At the DFT (PBE) level, the B2 HfPt(211) surface shows an electron work function of 3.8 eV.